Ba₃Mg₈Zn₃ in Immm / r²SCAN / Ba 5p PDOS per atom integrated over occupied states: 6.0 / centre of gravity of the occupied Ba 5p states with respect to the Fermi energy: -14.06 eV / Zn 3d PDOS per atom integrated over occupied states: 10 / centre of gravity of the occupied Zn 3d states with respect to the Fermi energy: -7.23 eV
CdO₃S-II / r²SCAN / Cd 4d PDOS per atom integrated over occupied states: 10 / occupied Cd 4d band centre relative to the VBM: -6.78 eV / S 3p PDOS per atom integrated over occupied states: 2.1 / occupied S 3p band centre relative to the VBM: -5.15 eV / O 2p PDOS per atom integrated over occupied states: 5.0 / occupied O 2p band centre relative to the VBM: -3.60 eV
Au₄CaLaMg₂ in P4/mmm / r²SCAN / La 5d PDOS per atom integrated over occupied states: 2.7 / centre of gravity of the occupied La 5d states with respect to the Fermi energy: -2.70 eV / La 4f PDOS per atom integrated over occupied states: 0.2 / centre of gravity of the occupied La 4f states with respect to the Fermi energy: -2.62 eV / Au 5d PDOS per atom integrated over occupied states: 9.7 / centre of gravity of the occupied Au 5d states with respect to the Fermi energy: -4.72 eV
B₃Ba₇BrO₁₃Si in P6₃mc / r²SCAN / O 2p PDOS per atom integrated over occupied states: 5.2 / occupied O 2p band centre relative to the VBM: -2.26 eV / Br 4p PDOS per atom integrated over occupied states: 5.7 / occupied Br 4p band centre relative to the VBM: -1.86 eV
In₅La₃ in Cmcm / r²SCAN / In 5p PDOS per atom integrated over occupied states: 2.0 / centre of gravity of the occupied In 5p states with respect to the Fermi energy: -1.88 eV
CsP₂S₄ScSe₃ in C2 / r2SCAN+rVV10 / S 3p PDOS per atom integrated over occupied states: 4.6 / occupied S 3p band centre relative to the VBM: -2.26 eV
Al₆BFe₁₀ in P-31m / r²SCAN / Fe 3d PDOS per atom integrated over occupied states: 6.8 / centre of gravity of the occupied Fe 3d states with respect to the Fermi energy: -2.82 eV / Al 3p PDOS per atom integrated over occupied states: 2.6 / centre of gravity of the occupied Al 3p states with respect to the Fermi energy: -3.80 eV / B 2p PDOS per atom integrated over occupied states: 2.8 / centre of gravity of the occupied B 2p states with respect to the Fermi energy: -4.22 eV
Ge₄Sc₂Ta₃ in P2₁/c / r²SCAN / Ge 4p PDOS per atom integrated over occupied states: 3.0 / centre of gravity of the occupied Ge 4p states with respect to the Fermi energy: -3.48 eV
C₁₅H₈O₇S in P-1 / r2SCAN+rVV10 / S 3p PDOS per atom integrated over occupied states: 1.1 / occupied S 3p band centre relative to the VBM: -7.76 eV
AuPd₅Pt₄ in P4/mmm / r²SCAN / Pd 4d PDOS per atom integrated over occupied states: 9.3 / centre of gravity of the occupied Pd 4d states with respect to the Fermi energy: -2.67 eV / Pt 5d PDOS per atom integrated over occupied states: 8.9 / centre of gravity of the occupied Pt 5d states with respect to the Fermi energy: -3.10 eV / Au 5d PDOS per atom integrated over occupied states: 9.7 / centre of gravity of the occupied Au 5d states with respect to the Fermi energy: -4.08 eV
C₁₄H₁₂N₂O₁₀Pd in P-1 / r2SCAN+rVV10 / N 2p PDOS per atom integrated over occupied states: 3.5 / occupied N 2p band centre relative to the VBM: -5.41 eV / H 1s PDOS per atom integrated over occupied states: 0.5 / occupied H 1s band centre relative to the VBM: -6.46 eV / Pd 4d PDOS per atom integrated over occupied states: 8.6 / occupied Pd 4d band centre relative to the VBM: -1.34 eV
LiS₃SrY in C2/m / r²SCAN / Y 4d PDOS per atom integrated over occupied states: 1.8 / S 3p PDOS per atom integrated over occupied states: 5.1 / occupied S 3p band centre relative to the VBM: -1.67 eV
Br₃FGe₂ in C2/m / r2SCAN+rVV10 / F 2p PDOS per atom integrated over occupied states: 5.6 / occupied F 2p band centre relative to the VBM: -4.80 eV
Ga₃IrY₂ in Cm / r²SCAN / Ga 4p PDOS per atom integrated over occupied states: 2.2 / centre of gravity of the occupied Ga 4p states with respect to the Fermi energy: -2.97 eV
Er2Co3Ge5 in C2/c / r²SCAN / Er 5d PDOS per atom integrated over occupied states: 2.3 / centre of gravity of the occupied Er 5d states with respect to the Fermi energy: -3.25 eV / Co 3d PDOS per atom integrated over occupied states: 8.0 / centre of gravity of the occupied Co 3d states with respect to the Fermi energy: -1.93 eV / Ge 4s PDOS per atom integrated over occupied states: 1.4 / centre of gravity of the occupied Ge 4s states with respect to the Fermi energy: -9.23 eV
Ba₂CuRh₂ in Immm / r²SCAN / Ba 5p PDOS per atom integrated over occupied states: 5.9 / centre of gravity of the occupied Ba 5p states with respect to the Fermi energy: -13.39 eV / Rh 4d PDOS per atom integrated over occupied states: 8.8 / centre of gravity of the occupied Rh 4d states with respect to the Fermi energy: -1.54 eV / Cu 3d PDOS per atom integrated over occupied states: 9.7 / centre of gravity of the occupied Cu 3d states with respect to the Fermi energy: -2.68 eV